First-principles data

Task: estimate the r²SCAN ΔSCF on r²SCAN+rVV10 geometries result for a surface Ti atom (bonded to 5 N, and to Cl of the adsorbate; 0.1 Å above the adsorbate-free surface's top heavy atom; one of 2 alike) beside reacted SOCl2 (split into OS (on Ti) and 2 × Cl (on Ti)) on bare TiN(100) (coverage 0.86 per nm²) (remark: its lab check passed, but had no case like this; its calibration, in a metal, may not carry over; other products may be lower).
Answer: core-level Ti 2p3/2 binding energy (from the Fermi level, calibrated to one measured line) 455.33 eV